Ge, In–N complex (In_Ge–N_Ge), at the measured lattice, charge 0, C3v symmetry by RPBE -> N–Ge separation averaged over 3 neighbours of the defect's nitrogen atom (64-site supercell, single-k-point sampling) 2.071 Å